sX-LDA gives the Pb6S5Te (010) surface (space group C2/m, monoclinic) (slab thickness = 12.8 Å) a theoretical smallest direct gap of 1.409 eV. SevenNet-l3i5 (machine-learned potential) gives the neutral Mo vacancy in TiMoAlN (space group P-3m1, trigonal) (pure-element reservoirs, 32-atom supercell) a defect formation energy of 0.77 eV. r2SCAN gives Sb substituting for Si (4-fold site) in Ca2CuZn4Si3 (space group C222, orthorhombic) (1-in-9 replacement) a substitution energy of -0.24 eV. r2SCAN gives the HfTi2N (100) surface (space group Cmmm, orthorhombic) (slab thickness = 4.6 Å) a mean distance to the nearest neighbour of 2.105 Å, a distance between the film's outermost nuclei of 2.552 Å and a shortest distance between two atoms of 2.047 Å.